Simulation summary

According to r²SCAN+rVV10, InRbIBr in No. 123 has a theoretical lowest direct bandgap including spin-orbit interaction of 1.80 eV.
According to r²SCAN+rVV10, C6H4HgN4S2 in C2/c has a theoretical lowest direct bandgap including spin-orbit interaction of 2.49 eV.
At the r2SCAN meta-GGA level, NaSc2PaO6 in R3 shows a theoretical lowest direct bandgap including spin-orbit interaction of 3.51 eV.
At the r²SCAN+rVV10 level, TlCs2IF2 in No. 123 shows a theoretical lowest direct bandgap including spin-orbit interaction of 2.01 eV.
According to r²SCAN+rVV10, TlNBr in No. 14 has a theoretical lowest direct bandgap including spin-orbit interaction of 3.06 eV.
At the r²SCAN+rVV10 level, BaLi2GeTeSe3 in No. 8 shows a theoretical lowest direct bandgap including spin-orbit interaction of 1.27 eV.
According to r²SCAN+rVV10, AlTe in R-3m has a theoretical lowest direct bandgap including spin-orbit interaction of 1.95 eV.
According to r2SCAN meta-GGA, AgHgPS3 in Cc has a theoretical lowest direct bandgap including spin-orbit interaction of 1.60 eV.
At the r2SCAN meta-GGA level, Cs2GeTe3O12 in No. 166 shows a theoretical lowest direct bandgap including spin-orbit interaction of 1.61 eV.
At the r²SCAN+rVV10 level, SbS24I3 in R3m shows a theoretical lowest direct bandgap including spin-orbit interaction of 2.43 eV. Measurements on SbS24I3 (R3m) find a band gap of 2.52 eV.
At the r²SCAN+rVV10 level, AlSb2Te2BrCl4 in C2/c shows a theoretical lowest direct bandgap including spin-orbit interaction of 0.65 eV.
According to r2SCAN meta-GGA, PaON in No. 216 has a theoretical lowest direct bandgap including spin-orbit interaction of 2.37 eV.